Computed values

We ran r²SCAN on Pb2RuF8 (space group C2/m) and found that its distance between the nearest ruthenium and fluorine atoms is 1.86 angstrom and its distance between the nearest lead and fluorine atoms is 2.35 angstrom.
When ScPtZn3 (space group P21/m) is calculated with r²SCAN, the Fermi-level density of states is 0.23 per eV per atom.
When Sc4PdPtCu2 (space group R-3m) is calculated with r²SCAN, the imaginary part of the dielectric constant due to interband transitions at 3 eV is 4.9 and the imaginary part of the dielectric constant due to interband transitions at 5 eV is 10.
When Sr2SeBr2 (space group R-3m) is calculated with r2SCAN+rVV10 shifted to the HSE06 gap, the n⊥c (λ = 589 nm) is 1.97 and the n (E ∥ c, λ = 589 nm) is 1.93.
We ran r²SCAN on Ca4PdGa3 (space group Pmm2) and found that its imaginary part of the dielectric constant due to interband transitions at 0.5 eV is 45, its imaginary part of the dielectric constant due to interband transitions at 0.75 eV is 41, its imaginary part of the dielectric constant due to interband transitions at 1 eV is 33, its imaginary part of the dielectric constant due to interband transitions at 1.25 eV is 21, its imaginary part of the dielectric constant due to interband transitions at 1.5 eV is 15 and its imaginary part of the dielectric constant due to interband transitions at 2 eV is 14.
We ran r²SCAN on UFe4P12 (space group Im-3) and found that its electric field gradient Vzz at Fe is 1.95 ×10²¹ V/m², its Fe-site field-gradient asymmetry parameter is 0.25, its electric field gradient Vzz at P is -6.17 ×10²¹ V/m² and its P-site field-gradient asymmetry parameter is 0.45.
When Sr2Ni4AlGe3 (space group P-4m2) is calculated with r²SCAN, the electron occupation of the 3d subshell per nickel atom is 8.9, the centre of gravity of the occupied Ni 3d states with respect to the Fermi energy is -1.88 eV, the electron occupation of the 3p subshell per aluminum atom is 2.3, the centre of gravity of the occupied Al 3p states with respect to the Fermi energy is -3.05 eV, the electron occupation of the 4s subshell per germanium atom is 1.5 and the centre of gravity of the occupied Ge 4s states with respect to the Fermi energy is -8.83 eV.
We ran HSE06 on Y2NiRuO6 (space group P21/c) and found that its max abs(m) in Ni atomic spheres is 1.67 Bohr magnetons and its max abs(m) in Ru atomic spheres is 1.13 Bohr magnetons.
We ran r2SCAN+rVV10 on CaLaAuTe3 (space group C2/m) and found that its occupied Te 5s band centre relative to the VBM is -11.07 eV, its electron occupation of the 5p subshell per tellurium atom is 4.8 and its occupied Te 5p band centre relative to the VBM is -2.53 eV.
We ran r²SCAN on low-temperature monoclinic BaBiO3 (space group P21/c) and found that its electron occupation of the 5p subshell per barium atom is 5.9, its occupied Ba 5p band centre relative to the VBM is -11.94 eV, its electron occupation of the 6s subshell per bismuth atom is 1.4, its occupied Bi 6s band centre relative to the VBM is -8.96 eV, its electron occupation of the 6p subshell per bismuth atom is 1.2 and its occupied Bi 6p band centre relative to the VBM is -4.73 eV.
We ran r2SCAN with spin–orbit coupling on K5NaF6 (space group C2/m) and found that its electronic band gap at the r2SCAN+SOC level is 6.86 eV.
We ran r²SCAN on V4Ir5Al (space group P4/mmm) and found that its theoretical electronic band gap is 0.0 eV.